First-principles data

According to r²SCAN+D4, Cd(OH)2 in P-3m1 has a calculated density of 4.97 g/cm³ and an E_hull (compound itself excluded from the hull) of -25 meV per atom. As measured, it has a density of 4.81 g/cm³ (C6).

At the r²SCAN level, tetragonal Mn2FeGa in I-4m2 shows a calculated density of 7.59 g/cm³, a cohesive energy per atom of 3.62 eV per atom and an electronic density of states at the Fermi level N(E_F) of 0.32 per eV per atom.

According to r²SCAN, Mg4Pd5 in I4/mmm has a calculated density of 7.47 g/cm³, an E_hull (compound itself excluded from the hull) of 23 meV per atom, a cohesive energy per atom of 3.70 eV per atom and an electronic density of states at the Fermi level N(E_F) of 0.31 per eV per atom.

At the r²SCAN level, Cs2KCd3P3 in P63/mcm shows a calculated density of 4.31 g/cm³, an E_hull (compound itself excluded from the hull) of 24 meV per atom and a cohesive energy per atom of 2.18 eV per atom.